DFT results

When Er on Cd's site in MgCdGe2As4 (I-4) is calculated with r²SCAN+rVV10 with HSE06 band edges (remark: 4f levels left out), the (1+/0) thermodynamic transition level above the valence band edge is 1.10 eV and the (1+/0) thermodynamic transition level below the conduction band edge is 0.01 eV.

We ran hybrid DFT (HSE06) on a (110) slab of C$_{16}$H$_{12}$CoN$_6$S$_2$ (C2/c, No. 15) (S termination above H and CH$_2$, from the bulk band edges) and found that its ionization potential is 6.35 eV.

We ran hybrid DFT (HSE06) on a (001) slab of Al$_3$Fe (P4$_2$/mnm, No. 136) (Al termination above FeAl, from the bulk band edges) and found that its electron affinity χ is 3.08 eV.

When In substituting for Cd (In$_\text{Cd}$) in CdSe$_4$Zn$_3$ (P$\bar{4}$m2, No. 115) is calculated with r²SCAN+rVV10 with HSE06 band edges, the (1+/0) thermodynamic transition level above the valence band edge is 2.09 eV and the (1+/0) thermodynamic transition level below the conduction band edge is 0.02 eV.

When a (111) slab of GaSi$_{64}$ (P$\bar{4}$3m, No. 215) (16 Si termination above 15 Si) is calculated with DFT (r2SCAN), the electron work function is 4.79 eV.

When the (001) surface of Pb2MoO5 (C2/m) (ending in O over Mo, from the bulk band edges) is calculated with DFT (r2SCAN), the ionization potential is 7.36 eV.

We ran r²SCAN+rVV10 on a (131) slab of PbS (Cmcm, No. 63) (Pb termination above S, from the bulk band edges) and found that its ionization potential is 4.95 eV. Experiment gives PbS (Fm-3m) an ionisation energy of 5 eV (photoemission threshold).

When Al vacancy hopping in D022 Al$_3$Ti (path: the easiest) is calculated with r²SCAN on a learned potential's paths, the migration energy is 0.91 eV.

We ran hybrid DFT (HSE06) on the (001) surface of LaEr3S6 (P21/m) (ending in S over ErS, from the bulk band edges) (remark: 4f levels left out) and found that its ionization potential is 5.63 eV.

We ran DFT (r2SCAN) on the As-Pt pair (As$_\text{Si}$–Pt$_\text{Si}$) in diamond cubic Si (Fd$\bar{3}$m, No. 227) and found that its E$_{bind}$ (positive if bound) for As$_\text{Si}^{1+}$ + Pt$_\text{Si}^{0}$ → (As$_\text{Si}$–Pt$_\text{Si}$)$^{1+}$ is 0.46 eV and its E$_{bind}$ (positive if bound) for As$_\text{Si}^{1+}$ + Pt$_\text{Si}^{1-}$ → (As$_\text{Si}$–Pt$_\text{Si}$)$^{0}$ is 0.69 eV.

When a (201) slab of Bi$_4$SeTe$_5$ (C2/m, No. 12) (a half layer of Se termination above Te) is calculated with r²SCAN+rVV10, the specific surface energy is 0.24 J/m².

When Dy substituting for Ba (Dy$_\text{Ba}$) in Ba$_4$Nb$_2$O$_{12}$Te (R3m, No. 160) (Wyckoff position 3a (0, 0, 0)) is calculated with hybrid DFT (HSE06) (remark: 4f levels left out), the (1+/1-) thermodynamic transition level above the valence band edge is 2.61 eV and the (1+/1-) thermodynamic transition level below the conduction band edge is 1.82 eV.

When an O interstitial (O$_\text{i}$) in Ba$_2$O$_5$Y$_2$ (C2/m, No. 12) is calculated with r²SCAN with HSE06 band edges (remark: further charges may be stable), the (0/1-) thermodynamic transition level above the valence band edge is 1.70 eV, the (0/1-) thermodynamic transition level below the conduction band edge is 2.65 eV, the (1-/2-) thermodynamic transition level above the valence band edge is 2.00 eV and the (1-/2-) thermodynamic transition level below the conduction band edge is 2.35 eV.

We ran r²SCAN+rVV10 with HSE06 band edges on Cl substituting for S (Cl$_\text{S}$) in NbS$_4$ (C2/c, No. 15) (site (0.01, 0.15, 0.02), multiplicity 8, Wyckoff letter f) (remark: further charges may be stable) and found that its (0/1-) thermodynamic transition level above the valence band edge is 0.25 eV and its (0/1-) thermodynamic transition level below the conduction band edge is 1.35 eV.

When the Mg-vacancy pair (Mg$_\text{Si}$–v$_\text{N}$) in β-N$_4$Si$_3$ is calculated with DFT (r2SCAN), the (1+/1-) thermodynamic transition level above the valence band edge is 0.65 eV, the (1-/2-) thermodynamic transition level above the valence band edge is 3.69 eV and the (2-/3-) thermodynamic transition level above the valence band edge is 4.36 eV.

We ran r²SCAN+rVV10 on a (10$\bar{1}$1) slab of CdIn$_4$Sb$_4$Se (R3m, No. 160) (In termination above Se) and found that its electron work function is 4.98 eV.